DFT results

formula  space group  system  functional  result
Ag2In  Pnma  no spin  DFT-r2SCAN  average volume per atom 18.9 A^3/atom
TlNbWO6  Ima2  -  DFT-HSE06  calculated VBM–CBM gap 4.46 eV